Ag₄Au₂Bi₃ [C2/m, #12]
functional: r²SCAN
E_f: 0.09 eV/atom

Hf₂Ag₃In₂ [C2/m, #12]
functional: r²SCAN
⟨q_Bader⟩(Hf): 0.79 e
⟨q_Bader⟩(Ag): -0.37 e
⟨q_Bader⟩(In): -0.24 e

K2WBr4Cl2 [C2/m]
functional: r2SCAN+U+rVV10
electron band mass: 5.10 m0

K2SnI2Br2 [C2/m]
functional: r2SCAN+SOC
electronic band gap at the r2SCAN+SOC level: 2.34 eV

La₃CeCu₂O₈ [P4mm, #99]
functional: r2SCAN+U
atomic volume: 14.0 A^3/atom

C₁₆H₁₄N₂O₃ [P1̄, #2]
functional: r2SCAN+rVV10
⟨q_Bader⟩(C): 0.30 e
⟨q_Bader⟩(H): 0.09 e
⟨q_Bader⟩(O): -1.18 e
⟨q_Bader⟩(N): -1.26 e

HfZr₁₂In₃ [P4/mmm, #123]
functional: r²SCAN
density of electronic states at εF: 0.93 per eV per atom

Ti₂Ni₂Pt [P4/mbm, #127]
functional: r²SCAN
remark: metallic, and in good metals electrons carry most of the heat
B/G ratio: 2.30
P-wave velocity VP: 5.62 km/s
vt: 2.95 km/s
average sound velocity: 3.30 km/s
characteristic Debye temperature Θ: 413 K
glass limit of κ_lat: 1.1 W/(m·K)